DFT results

nitrogen substituting for oxygen in amorphous indium gallium zinc oxide (In:Ga:Zn = 2:1:3) (charge 0, with N bonded to Ga at 1.89 Å, Zn at 1.92 Å, Ga at 2.00 Å) was studied in DFT (r2SCAN) (remark: a learned potential made the glass), where its AIM charge q(N) of that atom equals -1.20 e.

decomposition of adsorbed IrCl(CO)2 to adsorbed IrCl(CO) and adsorbed CO on the Ir(111) surface was studied in harmonic transition-state theory on RPBE//rev-vdW-DF2, where its log10 of the forward rate coefficient in s⁻¹ at 200 °C equals 8.9, its log10 of the forward rate coefficient in s⁻¹ at 300 °C equals 9.6, its log10 of the forward rate coefficient in s⁻¹ at 400 °C equals 10.2 and its log10 of the site-normalized backward rate constant in s⁻¹ at unit coverages, 300 °C equals 6.5.

adsorbed AlCl3 on β-Si3N4(0001) with surface Si–H and NH densities of 6.0 and 6.0 nm⁻² (coverage 0.67 × 10¹⁴ cm⁻², molecular state) was studied in rev-vdW-DF2//r²SCAN+rVV10 (remark: not checked against measurements), where its adsorption energy using one-half the total energy of free Al2Cl6 as the zero equals -0.83 eV.

gaseous Ti(NH3)⁺ (cation of: amminetitanium) was studied in ωB97M-V//ωB97X-D3(BJ), where its lowest-energy spin multiplicity equals 4.

the gas-phase dissociation SbHCl2⁻ → SbCl2⁻ + H was studied in ωB97M-V//ωB97X-D3(BJ) (remark: not checked against measurements; a ground state's spin is unsure), where its D(0 K) equals 2.51 eV.

Within ωB97M-V/C-PCM//B3LYP-D4, the Si etch reaction in which HF(aq) and H3O⁺(aq) cleave the Si-Si bond of the model cluster SiH(SiH3)2-SiH3 (associative mechanism, 3 additional explicit waters, preformed etchant complex at 1 mol/L) (remark: this method missed its lab check) is found to have a ΔG‡ at 25 °C (maximum rise in G from the reactants or any prior minimum) of 174.1 kJ/mol and a log₁₀(k_TST/s⁻¹) per bond (25 °C, [preassociated etchant] = 1 M) of -17.7.

Within ωB97M-V/C-PCM//B3LYP-D4, ethylenediamine-mediated hydrolysis of the organosilicate low-k model compound SiF3–CH3 at its Si–C bond in aqueous medium (explicit solvation by 3 further H2O, 1 mol dm⁻³ etchant, by an associative mechanism) (remark: this method missed its lab check) is found to have a free energy of the pre-reaction complex with respect to the isolated reactants at 25 °C of 37.6 kJ/mol, a Gibbs free energy of the first intermediate (adduct) relative to the separated reactants at 25 °C of -23.4 kJ/mol, a ΔG_TS2 (Si-O bond forming + H transfer, T = 25 °C, relative to the free reactants) of 24.9 kJ/mol, a G(INT2, adduct) − G(separated reactants) at 25 °C of 28.9 kJ/mol, a Gibbs energy of the third transition state relative to the separated reactants (Si-C breaks and H transfer, 25 °C) of 117.3 kJ/mol and a Gibbs free energy of the product complex relative to the separated reactants at 25 °C of -122.3 kJ/mol.

the Langmuir-Hinshelwood step hfac* + NH3* → Hhfac* + NH2* on Rh(111) (Hhfac: hexafluoroacetylacetone (enol), hfac: hexafluoroacetylacetonate) was studied in rev-vdW-DF2 (remark: this method missed its lab check; a lower minimum lies just before the saddle), where its ETS − EIS, with the reactants adsorbed separately as the initial state equals 0.83 eV.

An O atom (bonded to 1 In and 2 Ga; 2.76 Å from the defect) at an O vacancy holding one H (charge +1; as H on metal; the missing O was bonded to 2 Ga and 1 Zn; nearest metals Ga at 1.9 Å, Zn at 2.7 Å, Ga at 3.1 Å, Zn at 3.2 Å and Ga at 3.3 Å) in amorphous InGaZnO4 of low density (5.24 g/cm³) was studied in DFT (r2SCAN) (remark: such values missed their lab check; a learned potential made the glass), where its electric quadrupole coupling constant C_Q of the O-17 nucleus equals 4.43 MHz and its quadrupolar asymmetry parameter ηQ equals 0.44.

A C atom (bonded to 2 F, and to Ni of the surface) of intact adsorbed CF2 on clean (110)-oriented NiAl surface (1.08 nm⁻² coverage) was studied in r²SCAN+rVV10 (remark: at best metastable, as a reacted form is lower), where its C-F bond distance equals 1.32 Å, its r(C_ads–Ni_surf) equals 1.79 Å and its height relative to the topmost heavy atom of the surface before adsorption equals 1.9 Å.

Within HSE06 on r²SCAN geometries, an ordered alloy with B on 1 of 6 Al sites in AlN [P63mc] (wurtzite structure, neutral Al5BN6 cell of symmetry P31m, in shear on (10-10) along [-12-10], other stresses relaxed) (remark: on a coarse k-mesh that may miss the band edges) is found to have an energy gap Eg at the strain where the r2SCAN stress is largest (top of the filled states to bottom of the empty states, vanishing if the solute adds free electrons or holes) of 4.98 eV.

P42/nmc tetragonal Hf0.5Zr0.5O2, Ni on 9.38% of cation sites, compensating O vacancies on 4.69% of O sites (fully relaxed Zr15Hf14Ni3O61 supercell, one special quasi-random structure) was studied in r²SCAN+rVV10 (remark: the tetragonal cell is distorted, and is tetragonal only on average), where its crystal density equals 7.967 g cm⁻³ and its effective polar phonon frequency ω_eff equals 248 1/cm.

An O atom (bonded to 1 Si at 1.53 Å; 0.0 Å from the defect's centre; 5.5 Å into the amorphous SiO2 from the interface) at an O dangling bond (backed by one Si) (charge -1; 5.5 Å into the amorphous SiO2 from the interface) in a stack of SiO2 on Si(001) under 1.5% biaxial tension was studied in HSE06 ΔSCF (remark: atoms' shifts narrowly missed their lab check; one small model of the interface), where its O 1s binding energy shift with respect to the same atom without the defect equals -5.15 eV.

vacancy-compensated Ca-doped Pca2₁ HfO2, Ca on 6.25% of cation sites and vacancies on 3.12% of O sites (film orientation (001), 0% biaxial strain, Hf30Ca2O62 simulation cell, one quasi-random structure) was studied in HSE06 on r²SCAN+rVV10 geometries (remark: not checked against measurements), where its calculated bandgap energy (counting any defect levels) equals 5.2 eV.

Within ωB97M-V//ωB97X-D3(BJ), the gas-phase dissociative ionization e⁻ + MoCl4(NCMe)2 → MoCl3(NCMe)2⁺ + Cl + 2 e⁻ (NCMe: acetonitrile) (remark: not checked against measurements) is found to have a thermochemical threshold at 0 K of 8.89 eV.

Within r²SCAN with HSE06 band edges, a C atom occupying an O lattice site (C_O) in Cu2O [Pn-3m, #224] (remark: such peaks were too low in GaN) is found to have a peak emission energy Eem for hole capture at charge -1 (if radiative) of 1.19 eV.